Simulation summary

Formula  Symmetry  System  Method  Remark  Isotropic ⁹¹Zr hyperfine coupling a [MHz]
baddeleyite (zirconium dioxide)  -  Mg-Ge pair (Mg_Zr–Ge_Zr), charge -1, spin 1/2, about C1 symmetry, nucleus: Zr with 7 O at 2.05 to 2.31 Å, 3.64 Å from the atom with the most spin  r2SCAN on HSE06 geometries  this charge is never the stable one; the isotropic part is numerically unsure by about 3 MHz; the isotropic part lacks core polarization; in a test radical the isotropic part was over 25% off the all-electron value  3.55
HZO  Pc, No. 7  Ga-F pair (Ga_Hf–F_O), polar orthorhombic phase, Hf and Zr in alternate (001) planes, charge +1, spin 1/2, on the O site with 2 Hf and 1 Zr at a mean 2.11 Å, about C1 symmetry, nucleus: Zr with 7 O at 2.02 to 2.37 Å, 2.37 Å from the atom with the most spin  HSE06  a lower, rearranged state exists; the isotropic part is numerically unsure by about 3 MHz; the isotropic part lacks core polarization  8.39